Si(100)-(2×1):F with one F on each dimer atom, etch step (*Si)2GeF2 → the surface without it + GeF2(g) (GeF2 leaving; once the site has reacted with 1 F2; Ge in place of the reacting Si atom), 1.18 nm^2 surface supercell | RPBE//r²SCAN+rVV10 (remark: r2SCAN+rVV10 missed its lab check on barriers) | activation barrier: 1.59 eV | reverse barrier (from the adsorbed products): 0.33 eV | overall barrier (largest rise from any state to a later one, desorption included): 1.59 eV
hydroxylated monoclinic ZrO2(-111), with 4.5 bridging OH per nm², reaction C4H9S* → C4H8 + S* + H* at a full inhibitor layer of butanethiol (bound by BuSH + OH* → C4H9S* + H2O; 3.0 per nm²), 1.33 nm² cell | rev-vdW-DF2//r²SCAN+rVV10 (remark: r2SCAN+rVV10 missed its lab check on layers' densities and losses) | activation barrier: 2.26 eV | reaction energy (to the adsorbed products): 1.78 eV | reaction energy (to the separated products): 2.26 eV | desorption energy of the gaseous product: 0.48 eV
α-cristobalite SiO2(101) surface with a coverage of 4.9 F/nm², etch step (*O)3SiF + HF(g) + H2O(g) → (*O)2SiF2 + *OH + H2O(g) (HF breaking the Si-O back bond, with H2O as the proton's relay), supercell cross-section 1.63 nm² | rev-vdW-DF2//r²SCAN+rVV10 (remark: r2SCAN+rVV10 missed its lab check on barriers; a lower path may exist) | activation barrier (from the adsorbed state): 0.92 eV | transition-state energy (relative to the separated reactants): 0.08 eV | reverse barrier (from the adsorbed products): 0.47 eV
a-TiO2 slab with 4.1 surface OH per nm², reaction O-H* + Ru(EtCp)(NC4H4) → O-Ru(EtCp)* + pyrrole (Ru(EtCp)(NC4H4) = (ethylcyclopentadienyl)(pyrrolyl)ruthenium), simulation cell cross-section 1.46 nm² | rev-vdW-DF2//r²SCAN+rVV10 (remark: r2SCAN+rVV10 missed its lab check on barriers; one patch of a glass that a learned potential made) | activation barrier (from the adsorbed state): 0.90 eV | transition-state energy (relative to the separated reactants): -0.64 eV
otherwise H-passivated 4H-SiC(000-1), reaction CH3Cl(g) → CH3* + Cl* (dissociative adsorption) at two neighbouring top atoms (bare C and bare C), periodic surface cell, 0.98 nm² | RPBE//r²SCAN+rVV10 (remark: r2SCAN+rVV10 missed its lab check on barriers; a higher saddle may lie on the way; a spin crossing wasn't calculated) | activation barrier (from the adsorbed state): 1.21 eV | transition-state energy (relative to the separated reactants): 1.27 eV | reverse barrier: 3.94 eV | overall barrier (largest rise from any state to a later one): 1.27 eV
Si0.5Ge0.5(100)-(2×1):H (1 H per dimer atom), reaction Ge-H* + Ge2H6 → Ge-GeH3* + GeH4, simulation cell cross-section 1.22 nm² | optB88-vdW//r²SCAN+rVV10 (remark: r2SCAN+rVV10 missed its lab check on barriers; one random arrangement of the alloy) | activation barrier (from the adsorbed state): 2.04 eV | transition-state energy (relative to the separated reactants): 1.57 eV
amorphous Al2O3 at zero adsorbate coverage, ligand transfer O* + CCl4 → O-CCl3* + Cl*, which hands Cl to a top Al atom (originally bonded to 3 O), 1.11 nm^2 surface supercell | r²SCAN+rVV10 (remark: not checked against measurements; one patch of a glass that a learned potential made) | activation barrier (from the adsorbed state): 0.50 eV | transition-state energy (relative to the separated reactants): -0.17 eV | reverse barrier: 2.32 eV | overall barrier (largest rise from any state to a later one): 0.50 eV
β-Si3N4(0001) with 6.0 OH and 6.0 NH per nm², carrying the product of Mo(CO)6 → Mo(CO)5* + CO, reaction Mo(CO)5* + H2 → Mo(CO)4(H2)* + CO, simulation cell cross-section 1.50 nm² | optB88-vdW//r²SCAN+rVV10 (remark: not checked against measurements; the ligand could probably leave far faster unaided; the slab has a lower form) | activation barrier (from the adsorbed state): 1.24 eV | transition-state energy (relative to the separated reactants): 1.12 eV
hydrogen-covered GaN(0001), reaction NH2(g) + H* → NH3(g) (abstraction by a radical) at a surface Ga atom, three out of four top-layer atoms carry H, 1.05 nm² simulation cell | RPBE//r²SCAN+rVV10 (remark: r2SCAN+rVV10 missed its lab check on barriers) | activation barrier (from the adsorbed state): 0.01 eV | transition-state energy (relative to the separated reactants): -1.16 eV | reverse barrier (from the adsorbed products): 1.47 eV | overall barrier (largest rise from any state to a later one, desorption included): 1.19 eV
clean AlN (11-20) facet, reaction SiH4(g) → SiH3* + H* (dissociative adsorption; SiH3 goes to the N atom and H to the Al atom) at two bonded surface atoms (bare Al and bare N), periodic surface cell, 1.07 nm² | RPBE//r²SCAN+rVV10 (remark: r2SCAN+rVV10 missed its lab check on barriers) | activation barrier (from the adsorbed state): 0.07 eV | transition-state energy (relative to the separated reactants): -0.07 eV | reverse barrier: 0.81 eV
amorphous HfO2 with 6.7 OH per nm², reaction O-H* + Hf(OtBu)4 → O-Hf(OtBu)3* + tBuOH (Hf(OtBu)4 = tetrakis(tert-butoxo)hafnium) at a full inhibitor layer of acetylacetone (enol) (bound by Hacac + OH* → C5H7O2* + H2O; 3.3 per nm²), less one molecule per cell,, 1.19 nm² cell | optB88-vdW//r²SCAN+rVV10 (remark: not checked against measurements; a surface atom is drawn up, over an unknown barrier; an unconfirmed saddle; crowded by its periodic images; one patch of a glass that a learned potential made) | activation barrier (from the adsorbed state): 1.86 eV
clean GaN (11-20) facet, reaction Ge (adatom) + Ga (top layer) → Ge (top layer) + Ga (adatom) (an adatom's exchange into the top layer), periodic surface cell, 1.14 nm² | HSE06-D3(BJ)//r²SCAN+rVV10 (remark: not checked against measurements) | activation barrier: 1.32 eV | reverse barrier: 1.88 eV | overall barrier (largest rise from any state to a later one): 1.32 eV
bare Cu(111), reaction TaCl5 → TaCl4* + Cl*, 0.88 nm² cell | r²SCAN+rVV10 (remark: this method missed its lab check on barriers) | activation barrier (from the adsorbed state): 0.20 eV | transition-state energy (relative to the separated reactants): -1.41 eV
Ge(100)-(2×1):H with one H per dimer atom, reaction Ge-H* + BCl3 → Ge-BCl2* + HCl, simulation cell cross-section 1.28 nm² | rev-vdW-DF2//r²SCAN+rVV10 (remark: r2SCAN+rVV10 missed its lab check on barriers) | activation barrier (from the adsorbed state): 1.29 eV | transition-state energy (relative to the separated reactants): 1.01 eV
H-covered Si(001)-2×1, with one Sb atom as the first atom's partner in its dimer, reaction H* + H* → H2(g) (recombinative desorption) at neighbouring atoms of two dimers in one row (Si-H and Si-H), Sb with no H attached, in-plane cell area 2.36 nm2 | r²SCAN+rVV10 (remark: this method missed its lab check on barriers) | activation barrier: 2.35 eV | reverse barrier (from the adsorbed products): 0.07 eV | overall barrier (largest rise from any state to a later one, desorption included): 2.35 eV
hydroxylated rutile SnO2(110), with 4.7 terminal OH and 4.7 bridging OH per nm², reaction O-GaMe2* + H2O → O-GaMe(OH)* + CH4 (co-reactant's ligand exchange; following O-H* + GaMe3 → O-GaMe2* + CH4; the grafted Ga is bonded to one O and one OH of the surface), 1.29 nm² cell | rev-vdW-DF2//r²SCAN+rVV10 (remark: r2SCAN+rVV10 missed its lab check on barriers; sensitive to the slab's thickness) | activation barrier (from the adsorbed state): 1.25 eV | transition-state energy (relative to the separated reactants): 0.50 eV | reverse barrier (from an intermediate): 2.02 eV